near-interfacial V_O in an amorphous HfO$_{2}$/In$_{2}$O$_{3}$ bilayer, both layers amorphous, 0.6 Å from interface 1 in a-In$_{2}$O$_{3}$, coordinated by 1 Hf and 2 In | HSE06 (remark: one site in one model; one charge is only metastable; the glass itself may hold the carrier; a lower state of another sort isn't counted; a lower structure may be missing; this method missed its lab check; includes rebonding) | ε$_{vert}$(+1→+2) − E$_{VBM}$(a-In$_{2}$O$_{3}$) 0.95 eV | relaxation energy after the vertical transition from charge +1 to +2 1.88 eV | ΔQ = (Σ m$_{i}$ ΔR_i²)^½ between charge states +2 and +1 12.0 amu^½ Å
TiSi$_{2}$ (Cmcm), vacancy-assisted bismuth migration, replacing silicon, paired with a silicon vacancy, with a < c < b | RPBE on r2SCAN geometries (remark: not checked against measurements; activation energies built on it missed their lab check) | barrier to migration parallel to the (010) plane 1.19 eV | upper bound on the barrier to 3D long-range migration, E$_{m}$ 2.70 eV | E$_{saddle}$,max (solute hops) − E$_{min}$ (solute–vacancy pair) 0.39 eV
gas-phase oxidative addition Rh(hfac)(CO)$_{2}$ + HCl → RhH(hfac)Cl(CO)$_{2}$, hfac: hexafluoroacetylacetonate | ωB97X-D3(BJ) | Hirshfeld atomic charge on rhodium in reactant 1 0.25 e | r(Cl-H) for the reacting bond of reactant 2 1.28 Å | Cl–H Mayer bond order in the second reactant (reacting bond) 0.99 | Cl Hirshfeld charge (reactant 2) -0.13 e
pre-reaction complex of the gas-phase protonolysis Ti(CH$_{3}$CH(CH$_{3}$)O)4 + CH$_{3}$OH → Ti(CH$_{3}$CH(CH$_{3}$)O)3(CH$_{3}$O) + CH$_{3}$CH(CH$_{3}$)OH, calculated as a singlet | ωB97X-D3(BJ) | Ti–O distance (bond broken in the reaction) 1.86 Å | Ti–O Mayer BO (bond cleaved in the reaction) 0.83 | H–O distance (bond broken in the reaction) 0.97 Å | H–O Mayer BO (bond cleaved in the reaction) 0.90 | Ti–O distance (bond formed in the reaction) 2.41 Å | MBO of the Ti–O bond that forms in the reaction 0.29
Bi$_{3}$SbTe$_{6}$ (R$\bar{3}$m), argon interstitial defect, ordered phase of the alloy | HSE06 (remark: a lower state may be missing; the carriers may be the host's own; a charge may not be stable; the guest may have taken a host atom's site; a further charge may be stable; this method missed its lab check) | highest stable charge q 4 e
amorphous SiO$_{2}$ with 4.1 OH/nm², band of the Si-O stretch of O bonded to Mo and Si (mixed with the symmetric Mo-O stretch of O bonded to Mo and Si; the higher in wavenumber of 2 such; one mode per cell) at the reacting site before the step O-H* + (O)2MoCl3* → (O)3MoCl2* + HCl (earlier: MoCl5 binds at O-H and loses Cl as HCl, then the grafted group loses Cl as HCl to another O-H), lateral cell size 1.5 nm² | PBEsol (remark: one small patch, and a learned potential made the glass) | average bond length for the stretching mode 1.659 Å
low-density amorphous structure of InGaZnO$_{4}$ at 5.53 grams per cubic centimetre, O atom (bonded to 2 Ga and 1 Zn; 2.80 Å from the defect) at two interstitial H from a split H2 (charge 0; as one H on metal and a hydroxyl; the metals nearest to either H are Zn at 1.6 Å, Ga at 2.4 Å, Zn at 2.5 Å, Ga at 2.6 Å and Zn at 2.7 Å) | LAK on r2SCAN geometries (remark: such values missed their lab check; a learned potential made the glass) | ¹⁷O quadrupole coupling C_Q (eQV_zz/h) -4.74 MHz
Ti$_{2}$CN (I4$_{1}$/amd), beryllium-for-titanium substitution, ordered phase of the alloy | r2SCAN (remark: not checked against measurements) | solution energy of Be relative to bulk Be and bulk Ti 3.71 eV
[MoO$_{2}$(C$_{3}$H$_{2}$O$_{4}$)(C$_{3}$H$_{3}$O$_{4}$)(H$_{2}$O)]⁻(aq), distorted octahedral, singlet, ligand bound by 3 carboxyl O, protonated at carboxyl O; ligand, in any protonation state: malonate | B3LYP-D4/C-PCM with no outer waters | min. Mo–O bond length (ligand carboxyl O) 1.983 Å | max r(Mo–O) for bound carboxyl O 2.097 Å | shortest Mo=O bond length 1.696 Å | longest Mo–O(oxo) distance 1.706 Å | Mo–O(H2O) bond length 2.385 Å
reaction Ni(Me-amd)2(g) + 8 H2O(g) → Ni(s) + 4 CO2(g) + 4 HCN(g) + 15 H2(g), Me-amd: N,N'-dimethylacetamidinate | CCSD(T) with measured sublimation enthalpies | Δ$_{r}$H(298 K) 8.19 eV
decomposition of surface-bound CH$_{3}$OH to surface-bound CH$_{2}$OH and H on Mo(110) with 4.5 coadsorbed N(CH$_{3}$)$_{2}$ per nm², simulation cell of 1.12 nm² in the surface plane | harmonic transition-state theory on r2SCAN+rVV10//rev-vdW-DF2 (remark: the same calculation in rev-vdW-DF2 missed its lab check on clean surfaces' barriers; the layer rearranges into a higher form than its reference, and a lower one may exist) | 200 °C forward rate constant, log10(k/s⁻¹) 6.9 | 300 °C forward rate constant, log10(k/s⁻¹) 7.8 | 400 °C forward rate constant, log10(k/s⁻¹) 8.4 | log10 k$_{b}$ (s⁻¹ per site, unit coverages) at 300 °C 3.1 | log10 of the reactive sticking coefficient at 300 °C, neglecting site blocking by the layer -5.0
Cu (Fm$\bar{3}$m), (100) cleavage through a layer of substitutional Se on Cu sites, 1 Se per 4 primitive in-plane unit cells (planar density 3.92 × 10¹⁴ cm⁻²), electrically neutral cell, fracture plane between layers initially 1.79 Å apart | RPBE on rescaled r2SCAN geometries (remark: not checked against measurements) | change in the work of rigid separation from the pure host value, per selenium atom -1.27 eV | critical stress σ$_{c}$ for rigid cleavage, estimated at the r²SCAN peak-stress opening 13.1 GPa | relative change in peak traction compared with the pure crystal, estimated at the r2SCAN peak opening -28.3 %
ZrC (Fm-3m), dissolved Pt, rich limits set by the pure elements or spontaneous vacancies, ignoring other compounds | optB86b-vdW on r2SCAN geometries (remark: not checked against measurements) | equilibrium activation energy for diffusion by the interstitial mechanism, relative to its most stable site (Zr-rich limit) 6.27 eV | equilibrium activation energy for diffusion by the interstitial mechanism, relative to its most stable site (C-rich limit) 5.44 eV
wurtzite AlN (P63mc), Li on Al's site next to Ti on Al's site, charge -2, spin 1/2, about Cs symmetry, nucleus: Al with 4 N at 1.86 to 1.92 Å, 3.26 Å from the atom with the most spin, mean of 2 alike | r2SCAN on HSE06 geometries (remark: the isotropic part lacks core polarization) | isotropic ²⁷Al HFCC 12.4 MHz | ²⁷Al anisotropic hyperfine constant b (A∥ = a + 2b) 0.98 MHz
gaseous SnBrI2, name: bromodiiodotin | binary-encounter-Bethe (BEB) theory on G0W0 levels//ωB97X-D3(BJ) (remark: this method missed its lab check) | maximum total electron-impact ionization cross section 19.7 Å²
MoP (P-6m2), In migration by the vacancy mechanism, on P's site, paired with a vacancy of P | r2SCAN (remark: not checked against measurements) | solute–vacancy binding enthalpy at 0 K (positive when the pair is bound) 0.08 eV
reaction N2H4* → 2 NH2* on Rh(111) precovered with 1.9 (MeCp) per nm², simulation cell of 1.57 nm² in the surface plane | harmonic transition-state theory on optB88-vdW//rev-vdW-DF2 (remark: the same calculation in rev-vdW-DF2 missed its lab check on clean surfaces' barriers; any barrier to entering the layer is left out) | log10 of the reactive sticking coefficient at 300 °C, neglecting site blocking by the layer 0.0
ferroelectric orthorhombic HfO$_{2}$, pair made of a zirconium-for-hafnium substitution and a scandium-for-hafnium substitution, charge 0, spin 1/2, about C1 symmetry, nucleus: O with 1 Sc at 2.16 Å and 2 Hf at 2.24 to 2.25 Å, with the most spin | PBEsol on HSE06 geometries (remark: the electron may be partly the host's own) | ¹⁷O Fermi contact term -22.3 MHz | axial component of the ¹⁷O hyperfine tensor, (A∥ − A$_{iso}$)/2 -80.3 MHz | quadrupolar coupling constant χ of oxygen-17 -8.10 MHz | spin-up minus spin-down electron count in the atom's Voronoi cell 0.543 electrons
alpha-Al2O3 (R-3c), Mg on Al's site next to N on O's site, charge 0, spin 1, about C1 symmetry, nucleus: Al with 5 O at 1.80 to 1.94 Å and 1 N at 2.25 Å, 2.25 Å from the atom with the most spin | DD-PBE0 on HSE06 geometries | e²qQ/h of ²⁷Al 4.42 MHz | spin-up minus spin-down electron count in the atom's Voronoi cell 0.016 electrons
substitutional sodium on an ruthenium site in a-Ru$_{50}$Ti$_{50}$, avg. over sites | PBEsol on r2SCAN geometries (remark: not checked against measurements; a learned potential made the glass; some hops end in hardly any well; only 1 site gave a value; sites were chosen for an easy hop of the host's atom) | vacancy-mediated migration barrier into an adjacent Ru vacancy 0.07 eV
elementary step NbBr$_{5}$* → NbBr$_{4}$* + Br* on the Si-terminated (10$\bar{1}$2) surface of NbSi$_{2}$ at a preadsorbed Si coverage of 13.7 nm⁻², simulation cell of 1.53 nm² in the surface plane | rev-vdW-DF2 (remark: this method missed its lab check on clean surfaces' barriers; the layer has a lower arrangement that the search missed; the barrier may be too high, as the path starts above the reactants' lowest state; the surface itself rearranges) | transition-state energy relative to the gas-phase reactant -1.33 eV
TaI$_{5}$ on Al-terminated Al$_{3}$Ta(110) with 17.2 preadsorbed Al atoms per nm², simulation cell of 1.4 nm² in the surface plane | r2SCAN+rVV10//rev-vdW-DF2 (remark: the same calculation in rev-vdW-DF2 missed its lab check on clean surfaces; the surface itself rearranges; an adsorbed state may be short-lived) | ΔΔE_ads vs. clean surface (positive = weaker binding) 0.88 eV
cubic Y2O3 (Ia-3), Si on Y's site next to interstitial H, charge +1, spin 1/2, on the Y site with 6 O at a mean 2.28 Å, about C1 symmetry, nucleus: O with 3 Y at 2.20 Å, 2.9 Å from the atom with the most spin | r2SCAN on HSE06 geometries (remark: this charge is never the stable one) | quadrupolar coupling constant χ of oxygen-17 0.74 MHz | spin-up minus spin-down electron count in the atom's Voronoi cell 0.034 electrons
3C-GaP, iodine-for-phosphorus substitution | HSE06 (remark: a further charge may be stable) | highest stable charge q 2 e | lowest thermodynamically stable charge state 0.00 e
CaF$_{2}$(111), ligand transfer F* + Hacac → acac* + HF, which hands acac to a top Ca atom (originally bonded to 7 F), lateral cell area of 1.52 nm² | r2SCAN+rVV10 (remark: this method missed its lab check on barriers; a lower path may exist) | E$_{a}$ from the adsorbed state 0.74 eV | transition-state energy relative to the separated reactants -0.16 eV | reverse barrier from the adsorbed products 0.13 eV | effective activation energy E$_{a}$,eff (largest uphill climb from any state to a later one, desorption included) 1.44 eV
amorphous In-Ga-Zn oxide (In:Ga:Zn = 3:2:1), O atom (bonded to 2 In and 1 Ga; to 1 In and 2 Ga without the defect; 2.79 Å from the defect) at interstitial H (charge +1; as a hydroxyl; nearest metals In at 2.6 Å, In at 2.7 Å, In at 2.7 Å, Ga at 2.8 Å and In at 3.0 Å) | HSE06 on r2SCAN geometries (remark: such values missed their lab check; a learned potential made the glass) | ¹⁷O quadrupole coupling C_Q (eQV_zz/h) 5.11 MHz
3C-SiC (F-43m), Ni on C's site, charge +2, Ni relaxed off the site, like an interstitial beside a vacancy | PBEsol (partly with r2SCAN force constants) + T-matrix (remark: not checked against measurements; the defect's scattering is probably a little low; a charged defect's resonance can depend on the cell's size; from a small supercell, whose images affect the defect strongly) | lowest resonance frequency of phonon scattering from scattering phase shifts, sharp and broad resonances alike 3.5 THz
one Cl atom on suspended monolayer hexagonal BN with a tetravacancy of one B and its three bonded neighbours | HSE06-D3(BJ) on r2SCAN+rVV10 geometries (remark: barely checked against measurements) | E(host) + E(free atom) − E(host + atom) at the lowest-energy site 2.24 eV | deepest-site binding energy relative to ½ Cl$_{2}$ (negative if favourable) -0.92 eV | relative stability vs an adatom on the pristine sheet at the deepest site (negative = more stable) -1.74 eV
an O vacancy with added S near the interface of amorphous HfO2 on amorphous InGaZn4O7, 0.2 Å into the amorphous HfO2 from interface 1 | r2SCAN (remark: one site in one model; one charge is only metastable; the passivant doesn't stay bonded at the defect; the defect moves or rebonds away from this site; includes a wider rearrangement of the stack; an unsure charge correction; its depth differs with its charge; the same calculation in HSE06 missed its lab check) | (+6/+5) charge transition level above the a-InGaZn$_{4}$O$_{7}$ VBM 1.79 eV
α-TeO$_{2}$, manganese-for-tellurium substitution | r2SCAN | m$_{loc}$(Mn), q = 0, PAW-sphere projection 2.69 Bohr magnetons | m$_{loc}$(Mn), q = -1, PAW-sphere projection 3.62 Bohr magnetons | m$_{loc}$(Mn), q = -2, PAW-sphere projection 4.46 Bohr magnetons
Ir(CH$_{2}$CHCH$_{2}$)(CO)$_{3}$* → Ir(CH$_{2}$CCH$_{2}$)(CO)$_{3}$* + H* on Ir(211) already carrying 7.7 × 10¹⁴ O adatoms/cm², simulation cell of 1.82 nm² in the surface plane | RPBE//rev-vdW-DF2 (remark: the barrier may be too high, as the path starts above the reactants' lowest state) | transition-state energy relative to the gas-phase reactant 1.56 eV | ΔE$_{TS}$ relative to the clean surface (gas-phase reference for both) 3.24 eV
C_O in the Ru(0001)/a-HfO$_{2}$/Ru(0001) stack, 9.2 angstrom from the electrode's outer atomic plane at interface no. 1, inside non-crystalline HfO$_{2}$, bonding partners 3 Hf, 10.5×10¹³ per square centimetre | HSE06 (remark: one site in one model; includes a wider rearrangement of the stack; a lone defect's would differ; includes a false magnetism of the electrode; far spins add noise; not checked against measurements) | ΔE$_{f}$ at the electrode Fermi energy (reference states: graphite, O$_{2}$ molecule) 6.37 eV